Simulation summary

r²SCAN gives Co$_3$NiSi$_8$ (space group Pm$\bar{3}$m) a minimum over directions of the phonon-limited resistivity ρ at 300 K (r2SCAN, with SOC correction if any) of 8.55 μΩ·cm.

Boltzmann equation in PET-MAD, on a structure that the potential relaxed and DFT didn't gives Ca5P3O12F (space group P63/m) (temperature: 300) an average κ$_L$ at 300 K (MLIP, BTE) of 1.37 W/m-K, a maximum directional lattice thermal conductivity κ$_{lat}$ at T = 300 K (BTE with MLIP force constants) of 1.50 W/m-K, a phonon thermal conductivity κ$_{ph}$ in the direction where it is lowest, from the Boltzmann equation with an ML potential at 300 K of 1.31 W/m-K, a ratio of largest to smallest principal lattice thermal conductivity at 300 K from the phonon Boltzmann equation with a machine-learnt potential of 1.14, an isotopically pure mean κ$_L$ at 300 K (MLIP, BTE) of 1.38 W/m-K and a mean frequency-normalised phonon linewidth at 300 K from MLIP-based Boltzmann transport of 6.05 %. Experiment gives it a thermal conductivity of 2.4 W/(m K) (hexagonal, single crystal).

phonons alone in PBEsol, with the spins held in order, at 300 K predicts that B2 FeCo (space group Pm-3m) has an electron mean free path due to electron-phonon scattering at 300 K of 59.9 nm and a phonon-limited electrical resistivity at 300 K of 2.44 μΩ·cm. In experiments on FeCo (phase not stated), the resistivity is 7 μΩ cm (298 K).

r²SCAN predicts that Rb$_2$Na$_2$TiO$_4$ (space group I$\bar{4}$2m) has a shear modulus of elasticity of 11 GPa and an E of 30 GPa.

r²SCAN predicts that Ca$_3$ZnGe$_3$ (space group Imm2) (spin-orbit: if heavy) has a minimum over directions of the phonon-limited resistivity ρ at 300 K (r2SCAN, with SOC correction if any) of 41.12 μΩ·cm, a resistivity anisotropy ρ$_{max}$/ρ$_{min}$ (r2SCAN, with any spin-orbit correction) of 7.07, a ρ$_{ph}$(77 K) from Ziman's formula (r2SCAN, with any SOC correction) of 11.63 μΩ·cm, a r2SCAN phonon-limited temperature coefficient of resistivity α at 300 K with any correction for spin-orbit coupling of 0.355 % per K, a Drude relaxation time at 300 K (r2SCAN, with any spin-orbit correction) of 11.0 fs and a r²SCAN intraband plasma frequency with spin-orbit coupling correction, if any of 2.59 eV.

AMSET without the carriers' screening of phonons (r²SCAN's bands fitted to HSE06's, with spin-orbit coupling) gives Rb$_3$SeS$_2$ (space group P$\bar{6}$2m) an electron mobility at 600 K (AMSET) of 5 cm2/V·s, a maximum n-type power factor at 600 K (AMSET) of 6.0 μW/(cm K²), an n-type Seebeck coefficient S (10¹⁹ cm⁻³, 600 K, AMSET) of -457 uV/K, a maximum figure of merit zT under electron doping at 600 K using an assumed lattice thermal conductivity of 0.31, an AMSET electron mobility along the second-best axis at 600 K of 0.0 cm2/V·s and an electron POP scattering rate at 600 K (undoped crystal) of 712.2 per ps.

r²SCAN+rVV10 predicts that cadmium diarsenide (space group I4$_1$22) has a r2SCAN-BTE κ$_l$ ∥ a at 300 K of 2.73 W/m-K, a κ$_{ph}$(300 K) parallel to b from the Peierls–Boltzmann equation at the r²SCAN level of 2.73 W/m-K, a lattice thermal conductivity κ$_L$ in the c direction at 300 K from the phonon BTE with the r2SCAN functional of 5.46 W/m-K, a phonon mean free path at 50% cumulative lattice thermal conductivity at 300 K (BTE, r2SCAN) of 63.3 nm, an average LTC at 300 K excluding isotope scattering, from r2SCAN Boltzmann transport calculations of 3.67 W/m-K and a four-phonon scattering rate of heat-carrying phonons normalized to their total rate at 300 K (Boltzmann equation, r2SCAN functional) of 11.5 %.

r²SCAN+rVV10 gives Nb$_3$Te$_4$S$_2$ (space group C2/m) a volumetric mass density of 6.35 g/cc, a signed distance to the hull of all other phases (positive above) of 58 meV atom⁻¹, a cohesion energy of 4.81 eV per atom and a density of states at the Fermi level of 0.30 per eV per atom.